Computed values

Cu2SiO3 [Cmc21], +1.6% biaxial strain in the (100) plane by PET-MAD-S 1.6+D3(BJ) (machine-learned potential) => strain energy 4.641 meV/atom, half-trace of the in-plane stress tensor (compression negative) 4.465 GPa
strontium gallium sulfide [I422] by AM05 (remark: doubtful: it includes the strain energy of another functional's geometry) => formation enthalpy -1.11 eV atom⁻¹
ZrV₂N [P4/nmm] by SevenNet-l3i5 (machine-learned potential) => modulus of rigidity (Hill average) 63.80 GPa, VRH-averaged elastic modulus E 171.1 GPa, stiffness matrix element C11 323.1 GPa, stiffness matrix element C12 178.3 GPa, stiffness matrix element C13 94.24 GPa, stiffness matrix element C33 264.4 GPa
CdZnSe₂ [R3m], ε_biax = -2% in the (0001) plane by SevenNet-l3i5 (machine-learned potential) => strain energy 5.654 meV/atom, half-trace of the in-plane stress tensor (compression negative) -1.713 GPa
InMg5 [P4/mmm] by PBEsol (remark: without LO-TO splitting) => top zone-centre optical mode 236 cm^-1
cobalt monogermanide [Pnma] by PBEsol => min. optical phonon freq. at Γ (imag. as negative) 109.8 cm^-1
SrLi₂Al₃ [P6/mmm] by HISS => theoretical Eg 0.00 eV
BaSrCu3O5 [Amm2], -1% biaxial strain in the (001) plane by PBEsol => atomic volume 13.6 Å³/atom